[r²SCAN+rVV10 with HSE06 band edges] cubic PbSe(110)/cubic InAs(110) interface, lattice match 3: hole barrier from PbSe into InAs = -0.0505 eV, electron barrier from InAs into PbSe = -0.0306 eV
[r²SCAN+rVV10] cubic ScS(100)/cubic Bi2Sn2O7(110) interface (remark: this method failed a lab check: work of separation): ideal work of separation = 1.22 J m⁻²
[r²SCAN+rVV10 with HSE06 band edges] monoclinic Ba3As14(010)/tetragonal CuInSe2(110) interface: hole barrier from Ba3As14 into CuInSe2 = -0.805 eV, electron barrier from CuInSe2 into Ba3As14 = 0.212 eV
[r²SCAN+rVV10] hexagonal LaGa2(10-12)/monoclinic CuAl(001) interface: ideal work of separation = 2.35 J m⁻², smallest cross-interface atomic separation = 2.40 Å, contact potential difference Φ(LaGa2) − Φ(CuAl) = -0.310 eV
[r²SCAN+rVV10 with HSE06 band edges] rhombohedral Bi2GeTe4(0001)/rhombohedral MoS2(0001) interface: hole barrier from Bi2GeTe4 into MoS2 = 0.547 eV, electron barrier from MoS2 into Bi2GeTe4 = -0.521 eV
[DFT (r2SCAN)] Ir in contact with AlAs(110): interfacial energy σ = 0.645 J m⁻²
[r²SCAN+rVV10 with HSE06 band edges] hexagonal LaCu2(10-11) contact to cubic SrTiO3(100) (remark: this method failed a lab check: a barrier's change between two metals on one substrate): electron barrier height = 0.126 eV, hole barrier height = 3.21 eV
[r²SCAN+rVV10] W(110) bonded to rock salt-type NbC(001): ideal work of separation = 3.96 J m⁻², work of adhesion (capped at twice the metal surface energy) = 3.96 J m⁻², contact angle θ = 89.4 degrees, interface distance d_int = 1.44 Å
[r²SCAN+rVV10] tetragonal YSi2(001)/cubic ScN(100) interface: smallest cross-interface atomic separation = 1.80 Å, interface dipole = 1.34 eV
[r²SCAN+rVV10 with HSE06 band edges] hexagonal Ru(10-11) contact to tetragonal Sr3SiO5(110) (remark: this method failed a lab check: a barrier's change between two metals on one substrate): electron barrier height = 3.24 eV, hole barrier height = 2.37 eV
[r²SCAN+rVV10] W(110) bonded to Ti-terminated 211 MAX-type Ti2SC(0001): ideal work of separation = 4.93 J m⁻², work of adhesion (capped at twice the metal surface energy) = 4.93 J m⁻², contact angle θ = 75.0 degrees, interface distance d_int = 2.39 Å
[r²SCAN+rVV10] Cc Cu2GeS3(010) on Fd-3m C(110): smallest cross-interface atomic separation = 1.85 Å
[r²SCAN+rVV10 with HSE06 band edges] trigonal Ta2C(10-10) contact to cubic CsHgF3(100) (remark: this method failed a lab check: a barrier's change between two metals on one substrate): electron barrier height = -0.241 eV, hole barrier height = 2.57 eV
[r²SCAN+rVV10] monolayer WSi2N4 stacked on monolayer SnSe2 (remark: unreliable, as it has next to no gap): interlayer adhesion energy = 16.1 meV/Å², vertical distance between the layers = 3.42 Å, interface dipole = -0.133 eV
[r²SCAN+rVV10] Cmcm ZrSi2(010) on R3m GeTe(11-20) (remark: this method failed a lab check: work of separation): ideal work of separation = 2.22 J m⁻²
[r²SCAN+rVV10 with HSE06 band edges] cubic CaO(100)/orthorhombic CsCuO(100) interface: hole barrier from CaO into CsCuO = -1.27 eV, electron barrier from CsCuO into CaO = 1.85 eV
[r²SCAN+rVV10 with HSE06 band edges] hexagonal GaS(0001)/TiO2(100) (P4_2/mnm) interface: hole barrier from GaS into TiO2 = 2.29 eV, electron barrier from TiO2 into GaS = 1.19 eV
[r²SCAN+rVV10] TaN(10-11) (P-62m)/cubic Bi4Si3O12(100) interface: smallest cross-interface atomic separation = 1.94 Å, interface dipole = -0.752 eV
[r²SCAN+rVV10] Fd-3m C(100) on Pnma SrZrO3(101), fit 2: ideal work of separation = 1.72 J m⁻², smallest cross-interface atomic separation = 1.26 Å, interface dipole = 2.15 eV
[r²SCAN+rVV10 with HSE06 band edges] trigonal BaMg2As2(0001)/cubic GaSb(111)A interface: hole barrier from BaMg2As2 into GaSb = -0.811 eV, electron barrier from GaSb into BaMg2As2 = 0.148 eV
[HSE06 with r²SCAN's spin-orbit shift] WSi2N4 on HfNBr: calculated energy gap of HfNBr = 2.97 eV, calculated energy gap of WSi2N4 = 2.73 eV
[DFT (r2SCAN)] tetragonal Ba2CuO4Sc in P4/mmm: calculated band-gap energy = 2.4 eV
[HSE06 + spin-orbit coupling] Ge/SiGe (Ge content 28.125%) heterostructure, strained to Ge (110): electron barrier from Ge into Si0.71875Ge0.28125 = -0.285 eV, hole barrier from Ge into Si0.71875Ge0.28125 = 0.417 eV, calculated energy gap of Ge = 0.716 eV, calculated energy gap of Si0.71875Ge0.28125 = 0.848 eV
[DFT (r2SCAN)] MgTi–HfO2 interface (remark: a learned potential made the glass): metal work function after separation from the dielectric = 3.46 eV, work per unit area to separate the interface without relaxation = 2.58 J m⁻²
[r²SCAN+rVV10] cubic perovskite SrMnO3(110)/cubic Si(110) interface, lattice match 2: ideal work of separation = 3.35 J m⁻², smallest cross-interface atomic separation = 1.64 Å, interface dipole = 0.203 eV
[r²SCAN+rVV10] 3C-Ag(111)/tetragonal TeO2(101) interface (remark: this method failed a lab check: work of separation): ideal work of separation = 0.608 J m⁻²
[r²SCAN+rVV10 with HSE06 band edges] trigonal La2O3(0001)/trigonal Pr2O2S(0001) interface (remark: 4f levels left out): hole barrier from La2O3 into Pr2O2S = -0.897 eV, electron barrier from Pr2O2S into La2O3 = 0.501 eV
[HSE06 with r²SCAN's spin-orbit shift] monolayer ZrNI stacked on monolayer PtO2 (remark: unreliable, as it has next to no gap): calculated energy gap of PtO2 = 3.43 eV, calculated energy gap of ZrNI = 1.17 eV
[r²SCAN+rVV10 with HSE06 band edges] Im-3m Mo(110) on F-43m BN(110) (remark: this method failed a lab check: a barrier's change between two metals on one substrate): electron barrier height = 3.00 eV, hole barrier height = 2.80 eV
[r²SCAN+rVV10] face-centered cubic Pt(100)/rutile-type IrO2(110) interface: ideal work of separation = 2.40 J m⁻², smallest cross-interface atomic separation = 1.98 Å, contact potential difference Φ(Pt) − Φ(IrO2) = -0.226 eV
[r²SCAN+rVV10 with HSE06 band edges] orthorhombic Sr2Sn(100)/trigonal SiO2(10-10) interface: hole barrier from Sr2Sn into SiO2 = 5.53 eV, electron barrier from SiO2 into Sr2Sn = -1.81 eV
[r²SCAN+rVV10] Co2Si-type Ni2Ge(101)/monoclinic BaTi2O5(10-1) interface: smallest cross-interface atomic separation = 1.84 Å, interface dipole = 1.36 eV